DFT results

With r2SCAN+rVV10, we obtain for the band of the bend of NH bonded to two Si (the 2nd highest in wavenumber of 3 such; 3 modes per cell) on amorphous Si3N4 with 4.3 NH2 and 4.3 NH per nm² (1.2 nm² cell) (remark: such values missed their lab check in r2SCAN+rVV10; one small patch, and a learned potential made the glass) an intensity-weighted ⟨ν̃_harm⟩ of 1106 cm⁻¹ and a harmonic wavenumber after deuteration (H → D) of 966 cm⁻¹.